DFT results

crystal & space group & case & theory & remark & ΔH_f [eV atom⁻¹] \\
\hline
S3SeTe5Y6 & Cm, No. 8 & - & r²SCAN+rVV10 & doubtful: it includes the strain energy of another functional's geometry & -1.91 \\
AlAu2Pd3 & Cmmm, No. 65 & - & r²SCAN+SOC & doubtful: it includes the strain energy of another functional's geometry & -0.47 \\
B3Hf2 & Cmcm, No. 63 & - & DFT (PBEsol) & - & -0.96 \\
CaF6GaIn & P312, No. 149 & - & DFT (r2SCAN) & doubtful: it includes the strain energy of another functional's geometry & -3.06 \\
Zr4Au4Al3Ga & P-43m & - & hybrid DFT (HSE06) & - & -0.64 \\
BaO6Sn4Sr & Amm2, No. 38 & - & DFT (r2SCAN) & - & -2.00 \\
MgLa2Y & I-4m2 & - & hybrid DFT (HSE06) & doubtful: it includes the strain energy of another functional's geometry & 0.02 \\
Ag2AuC6Na3 & C2/m, No. 12 & - & DFT (r2SCAN) & - & 0.25 \\
Pd2ScSn & P6_3/mmc, No. 194 & - & r²SCAN+SOC & doubtful: it includes the strain energy of another functional's geometry & -0.84 \\
PtSn4 & Ccce, No. 68 & - & BLYP & doubtful: it includes the strain energy of another functional's geometry & -0.06 \\
BeTe3Zn2 & Imm2, No. 44 & - & DFT (PBEsol) & - & -0.38 \\
AgLi5S6Se2V2 & Cm, No. 8 & - & hybrid DFT (HSE06) & doubtful: it includes the strain energy of another functional's geometry & -1.08 \\
CdCuMgO6Zn3 & P3, No. 143 & - & DFT (r2SCAN) & - & -1.53 \\
LiAl2In3S4Se4 & P-4 & - & SCAN+rVV10 & doubtful: it includes the strain energy of another functional's geometry & -0.95 \\
As2HfTi2Zr & I4mm, No. 107 & - & DFT (PBEsol) & - & -1.02 \\
ordered W1.5Mo1.5Al & Pmm2, No. 25 & - & MS1 & - & -0.15 \\
Co3P2Rh2Sr & Cm, No. 8 & - & hybrid DFT (HSE06) & - & -0.39 \\
S4SeSn2TeTi & Cm, No. 8 & - & r²SCAN+D3(BJ) & - & -0.73 \\
CaIrSn & P4/nmm & - & DFT (PBEsol) & - & -0.56 \\
MgZn3S3Te & Pm & - & hybrid DFT (HSE06) & doubtful: it includes the strain energy of another functional's geometry & -0.97 \\
IrNb2S6 & C2/m, No. 12 & sheet, 1L nanosheet & r²SCAN+D3(BJ) & - & -0.92 \\
In2NSc6 & Fm-3m, No. 225 & - & hybrid DFT (HSE06) & doubtful: it includes the strain energy of another functional's geometry & -0.81 \\
MgZn2Te3 & C2221 & - & DFT (PBEsol) & - & -0.53 \\
CdCs2GeO4 & I-4, No. 82 & - & MACE-MPA-0 (machine-learned potential) & - & -1.68 \\
Au3BaGe & P4/nmm, No. 129 & - & SOGGA & - & -0.51 \\
Au6InSb & P-6m2, No. 187 & - & DFT (PBEsol) & - & -0.03 \\
CoSbSc4 & C2/c, No. 15 & - & hybrid DFT (HSE06) & doubtful: it includes the strain energy of another functional's geometry & -0.49 \\
GeHfNb2 & Cmcm, No. 63 & - & DFT (PBEsol) & - & -0.48 \\
CsI2KO12Ti2 & C2, No. 5 & - & DFT (PBEsol) & - & -1.67 \\
HfTi4MoN6 & C2/m & - & DFT (PBEsol) & - & -1.65 \\
LiO3Ru & R3c, No. 161 & - & MACE-MPA-0 (machine-learned potential) & - & -1.41 \\
double perovskite CoLa2O6Pt & - & - & DFT (PBEsol) & - & -2.14 \\